r2SCAN+rVV10 predicts that the Hf-Co-Ga compound HfCoGa$_5$ (space group #123) has an average volume per atom of 15.5 Å³/atom.

r2SCAN+rVV10 gives La3Re2O9 (space group P-1) a ΔE$_f$ of -2.94 eV/atom.

r2SCAN+rVV10 predicts that LaCuZnAs2 (space group P3m1) has a theoretical density of 6.64 g cm⁻³, an energy above the convex hull of competing phases of 7 meV atom⁻¹ and a cohesive energy (E$_{coh}$) of 4.08 eV/atom.

r²SCAN gives a neutral Cd vacancy in CuCd2GaSe4 (space group I-42m) a net moment change per monovacancy (ΔM$_{vac}$) of 0.65 μB.

r²SCAN gives marcasite-type MnSb$_2$ a rigidity modulus of 31 GPa and a Young's modulus of elasticity of 79 GPa.

r2SCAN+rVV10 gives Sc$_5$As$_4$Te (space group #194) a computed E$_g$ of 0.00 eV.

r²SCAN gives interstitial Ge in Sc4SiS3 (space group I4/mmm) a change in total magnetic moment of the cell on adding one Ge atom of 0.00 μB.

RPBE predicts that a (111)-oriented surface of rhodium indium antimonide RhInSb (space group #64) has a hydrogen adsorption energy calculated with the RPBE functional of -0.15 eV, a ΔE$_{ads}$(OH) at the RPBE level of 0.11 eV and a ΔE(*H) − ΔE(*OH) (GGA-RPBE) of -0.25 eV.